First-principles data

[DFT (r2SCAN)] Au2CrO2 (space group P-3m1), -0.5% biaxial strain in the (0001) plane (remark: without LO-TO splitting): top optical phonon = 579 cm-1